{"compound": "SnHfSc", "space_group": "P4/nmm, #129", "method": "PBEsol", "theoretical density [g/cm3]": 8.37, "signed distance to the hull of all other phases (positive above) [meV atom⁻¹]": 17, "total density of states (TDOS) at E_F [per eV per atom]": 0.69}
{"compound": "Sm2MgTiO6", "space_group": "P21/c", "method": "r2SCAN+U", "theoretical density [g/cm3]": 6.66, "signed distance to the hull of all other phases (positive above) [meV atom⁻¹]": -19}
{"compound": "Ga3Te", "space_group": "R-3m, #166", "method": "r2SCAN+rVV10", "theoretical density [g/cm3]": 6.35, "signed distance to the hull of all other phases (positive above) [meV atom⁻¹]": 202, "E_coh [eV atom⁻¹]": 2.91, "total density of states (TDOS) at E_F [per eV per atom]": 0.38}
{"compound": "rock-salt lutetium monobismuthide", "method": "r2SCAN+rVV10", "theoretical density [g/cm3]": 10.87, "signed distance to the hull of all other phases (positive above) [meV atom⁻¹]": -300, "E_coh [eV atom⁻¹]": 4.50, "total density of states (TDOS) at E_F [per eV per atom]": 0.11}
{"compound": "RaF2", "space_group": "Fm-3m", "method": "r2SCAN+rVV10", "theoretical density [g/cm3]": 6.83, "signed distance to the hull of all other phases (positive above) [meV atom⁻¹]": -811, "E_coh [eV atom⁻¹]": 5.26, "measured": "density 6.7 g/cm³ (cubic, 298 K)"}
{"compound": "MgCu2GeTe4", "space_group": "I-42m, #121", "method": "r2SCAN", "theoretical density [g/cm3]": 5.36, "signed distance to the hull of all other phases (positive above) [meV atom⁻¹]": 27, "E_coh [eV atom⁻¹]": 3.14}
{"compound": "ZnCo2Lu2", "space_group": "Cmmm, #65", "method": "r2SCAN", "theoretical density [g/cm3]": 9.72, "signed distance to the hull of all other phases (positive above) [meV atom⁻¹]": 69, "E_coh [eV atom⁻¹]": 4.13, "total density of states (TDOS) at E_F [per eV per atom]": 0.47}
{"compound": "Zr5Pb3Sn", "space_group": "P63/mcm", "method": "r2SCAN", "theoretical density [g/cm3]": 9.57, "signed distance to the hull of all other phases (positive above) [meV atom⁻¹]": -6, "E_coh [eV atom⁻¹]": 4.92, "total density of states (TDOS) at E_F [per eV per atom]": 0.49}